Computed values

A Ga atom (bonded to 4 O; 2.59 Å from the defect) at an O vacancy (charge +2; the missing O was bonded to 3 Ga; nearest metals Ga at 1.8 Å, Ga at 2.4 Å, Ga at 2.6 Å, Ga at 2.9 Å and Ga at 3.3 Å) in amorphous oxide of Ga and Zn in the atomic ratio 5:1 was studied in LAK on r2SCAN geometries (remark: such values missed their lab check; a learned potential made the glass; includes a lasting rearrangement of the glass), where its ⁷¹Ga QCC (C_Q) equals 34.0 MHz. Within r²SCAN, a Ga atom (bonded to 5 O; 3.31 Å from the defect) at interstitial H (charge +1; as a hydroxyl; nearest metals Ga at 2.4 Å, Ga at 2.5 Å, Ga at 2.5 Å, Zn at 2.6 Å and In at 3.1 Å) in amorphous In-Ga-Zn oxide (In:Ga:Zn = 1:3:2) (remark: such values missed their lab check; a learned potential made the glass) is found to have a ⁷¹Ga QCC (C_Q) of 9.5 MHz and an EFG tensor asymmetry of 0.64. Within HSE06 on r2SCAN geometries, a Ga atom (bonded to 4 O; 3.98 Å from the defect) at an O vacancy holding one H (charge +1; as H on metal; the missing O was bonded to 1 In and 2 Ga; nearest metals Ga at 2.0 Å, In at 2.1 Å, Ga at 2.2 Å, Ga at 3.1 Å and In at 3.6 Å) in amorphous In-Ga-Zn oxide (In:Ga:Zn = 1:4:1) (remark: such values missed their lab check; a learned potential made the glass) is found to have a ⁷¹Ga QCC (C_Q) of -10.0 MHz. A Ga atom (bonded to 4 O at 1.84 to 1.87 Å) (the lower in coupling of 2 such) in amorphous In-Ga-Zn-O (In:Ga:Zn = 2:3:1) (sample 5, generated by quenching, no defect introduced) was studied in r2SCAN with semicore states (remark: such values missed their lab check; a learned potential made the glass), where its ⁷¹Ga QCC (C_Q) equals -13.6 MHz. A Ga atom (bonded to 5 O; 3.33 Å from the defect) at an O vacancy holding one H (charge -1; as H on metal; the missing O was bonded to 4 Zn; nearest metals Zn at 1.7 Å, Zn at 2.0 Å, Zn at 2.3 Å, Zn at 2.7 Å and Zn at 3.3 Å) in amorphous oxide of Ga and Zn in the atomic ratio 1:2 was studied in HSE06 on r2SCAN geometries (remark: such values missed their lab check; a learned potential made the glass; it may ionize in a larger cell; metals trap two of the electrons, and in HSE06 such forms are almost never as stable as charge +1; includes a lasting rearrangement of the glass; the sign means little, as η is near 1), where its ⁷¹Ga QCC (C_Q) equals 25.1 MHz. Within r²SCAN, a Ga atom (bonded to 4 O; 3.94 Å from the defect) at interstitial H (charge +1; as a hydroxyl; nearest metals Ga at 2.3 Å, Zn at 2.5 Å, Zn at 2.5 Å, Ga at 2.9 Å and Ga at 3.1 Å) in amorphous oxide of Ga and Zn in the atomic ratio 2:1 (remark: such values missed their lab check; a learned potential made the glass) is found to have a ⁷¹Ga QCC (C_Q) of 11.1 MHz and an EFG tensor asymmetry of 0.67. Within r2SCAN with semicore states, a Ga atom (bonded to 4 O at 1.79 to 1.91 Å) (the higher in coupling of 2 such) in amorphous oxide of In and Ga in the atomic ratio 1:5 (sample 4, generated by quenching, no defect introduced) (remark: such values missed their lab check; a learned potential made the glass) is found to have a ⁷¹Ga QCC (C_Q) of 30.2 MHz. A Ga atom (bonded to 4 O; 2.70 Å from the defect) at an O vacancy with one H 3.9 Å away (charge -1; as H on metal; the missing O was bonded to 2 In and 1 Ga; the metals nearest to the vacant site are In at 1.6 Å, In at 2.0 Å, In at 2.9 Å, In at 3.5 Å and Ga at 3.5 Å) in low-density a-InGaZnO4 (ρ = 5.24 g/cm³) was studied in LAK on r2SCAN geometries (remark: such values missed their lab check; a learned potential made the glass; metals trap two of the electrons, and in HSE06 such forms are almost never as stable as charge +1), where its ⁷¹Ga QCC (C_Q) equals 8.9 MHz. Within HSE06 on r2SCAN geometries, a Ga atom (bonded to 5 O; 3.14 Å from the defect) at an O vacancy (charge +2; the missing O was bonded to 3 In and 1 Ga; nearest metals In at 2.4 Å, In at 2.4 Å, Ga at 2.5 Å, In at 2.6 Å and Ga at 3.1 Å) in amorphous oxide of In and Ga in the atomic ratio 1:1 (remark: such values missed their lab check; a learned potential made the glass; includes a lasting rearrangement of the glass) is found to have a ⁷¹Ga QCC (C_Q) of -15.0 MHz. Within LAK on r2SCAN geometries, a Ga atom (bonded to 5 O; 3.70 Å from the defect) at an O vacancy holding one H (charge -1; as H on metal; the missing O was bonded to 1 In and 3 Ga; nearest metals Ga at 1.4 Å, Ga at 2.0 Å, Ga at 2.3 Å, In at 3.1 Å and Ga at 3.3 Å) in amorphous oxide of In and Ga in the atomic ratio 1:2 (remark: such values missed their lab check; a learned potential made the glass; metals trap two of the electrons, and in HSE06 such forms are almost never as stable as charge +1) is found to have a ⁷¹Ga QCC (C_Q) of 16.1 MHz. A Ga atom (bonded to 4 O at 1.81 to 1.88 Å) in amorphous In-Ga-Zn-O (In:Ga:Zn = 2:1:2) (sample 5, generated by quenching, no defect introduced) was studied in LAK on r2SCAN geometries (remark: such values missed their lab check; a learned potential made the glass), where its ⁷¹Ga QCC (C_Q) equals -14.8 MHz. A Ga atom (bonded to 4 O at 1.80 to 1.89 Å) in amorphous In-Ga-Zn oxide (In:Ga:Zn = 3:2:1) (defect-free, quenched sample 5) was studied in LAK on r2SCAN geometries (remark: such values missed their lab check; a learned potential made the glass; the sign means little, as η is near 1), where its ⁷¹Ga QCC (C_Q) equals 22.0 MHz. A Ga atom (bonded to 5 O; 3.07 Å from the defect) at interstitial H (charge +1; as a hydroxyl; nearest metals Zn at 2.2 Å, Zn at 2.6 Å, Ga at 2.7 Å, Ga at 2.8 Å and In at 2.9 Å) in amorphous In-Ga-Zn oxide (In:Ga:Zn = 1:2:1) was studied in r²SCAN (remark: such values missed their lab check; a learned potential made the glass), where its ⁷¹Ga QCC (C_Q) equals 17.8 MHz and its EFG tensor asymmetry equals 0.33. Within HSE06 on r2SCAN geometries, a Ga atom (bonded to 4 O; 3.74 Å from the defect) at an O vacancy with one H 2.0 Å away (charge -1; as H on metal; the missing O was bonded to 3 In; the metals nearest to the vacant site are In at 1.7 Å, In at 1.7 Å, In at 2.2 Å, Ga at 3.6 Å and Ga at 3.6 Å) in amorphous In-Ga-Zn-O (In:Ga:Zn = 3:1:2) (remark: such values missed their lab check; a learned potential made the glass; metals trap two of the electrons, and in HSE06 such forms are almost never as stable as charge +1; the sign means little, as η is near 1) is found to have a ⁷¹Ga QCC (C_Q) of 11.9 MHz. Within r2SCAN with semicore states, a Ga atom (bonded to 5 O at 1.87 to 2.25 Å) in amorphous Ga2O3 (defect-free, quenched sample 5) (remark: such values missed their lab check; a learned potential made the glass) is found to have a ⁷¹Ga QCC (C_Q) of -17.1 MHz. A Ga atom (bonded to 4 O; 3.39 Å from the defect) at interstitial H (charge -1; as H on metal; nearest metals Zn at 1.9 Å, Ga at 2.0 Å, In at 2.1 Å, In at 3.1 Å and In at 3.1 Å) in amorphous In-Ga-Zn-O (In:Ga:Zn = 10:1:1) was studied in r²SCAN (remark: such values missed their lab check; a learned potential made the glass; usually not the lowest form at this charge), where its ⁷¹Ga QCC (C_Q) equals -19.1 MHz and its EFG tensor asymmetry equals 0.87.